DFT results

Q: What does r²SCAN+rVV10, against HSE06's band edges give for nitrogen on the oxygen site in TiRuO3 (space group R-3)?
A: The acceptor level above the VBM is 0.95 eV, the depth of the deepest CTL from the closest band edge is 0.67 eV, the acceptor-related emission peak energy is 0.78 eV and the classical carrier capture barrier ΔEb is 0.87 eV.

Task: estimate the r²SCAN, against HSE06's band edges result for a silver monovacancy in Ag2Te3O8 (space group P2_1/c).
Answer: acceptor level above the VBM 0.70 eV and depth of the deepest CTL from the closest band edge 0.70 eV

Task: estimate the r²SCAN+rVV10, against HSE06's band edges result for P on S's site in ZnBeS2 (space group Pna21).
Answer: acceptor level above the VBM 1.22 eV, depth of the deepest CTL from the closest band edge 1.22 eV, acceptor-related emission peak energy 3.01 eV and classical carrier capture barrier ΔEb 5.12 eV

Q: What does r²SCAN+rVV10, against HSE06's band edges give for lithium on the magnesium site in Mg2ZnCrN4 (space group I-42m)?
A: The acceptor level above the VBM is 0.35 eV and the depth of the deepest CTL from the closest band edge is 0.35 eV.